DFT results

MACE-MPA-0 (machine-learned potential) gives Ba2HgP2 (Cmc21) a bulk modulus B of 39 GPa.
MACE-MPA-0 (machine-learned potential) gives PtNaKAs₂ (Cmcm) a bulk modulus B of 20 GPa.
PET-OMat-S (machine-learned potential) predicts that Mg2Pd5Al (Pbam) has a bulk modulus B of 124 GPa.
PBEsol gives AgCuTi₂Zr₂ (P4mm) a bulk modulus B of 120 GPa.
MACE-MPA-0 (machine-learned potential) predicts that Mg6Si2SO (C2/m) has a bulk modulus B of 61 GPa.
PET-OMat-S (machine-learned potential) predicts that NbZrHf₂N₄ (R3̄m) has a bulk modulus B of 252 GPa.
PBEsol gives MnNiF6 (R-3) a bulk modulus B of 37 GPa.
MEAM (force field) gives CoFe₈ (I4/mmm) a bulk modulus B of 184 GPa.
PET-OMat-S (machine-learned potential) gives Ru₂MnAs (Fm3̄m) a bulk modulus B of 195 GPa.
PBEsol gives SnCuPdSc (F4̄3m) a bulk modulus B of 128 GPa.
HSE06 predicts that CoWGe₂Si₂ (P4/mmm) has a bulk modulus B of 195 GPa.
SevenNet-l3i5 (machine-learned potential) gives Co3Ni (R-3m) a bulk modulus B of 166 GPa.
PBEsol predicts that NiPtCo₄Fe₆ (P4mm) has a bulk modulus B of 216 GPa.
EAM (force field) gives AuPdPt₄ (P4/mmm) a bulk modulus B of 235 GPa.
PBEsol predicts that Si₇C₂Ge₅ (C2) has a bulk modulus B of 106 GPa.
PET-OMat-S (machine-learned potential) gives Li₄Rb₄SeSTe₂ (I4mm) a bulk modulus B of 19 GPa.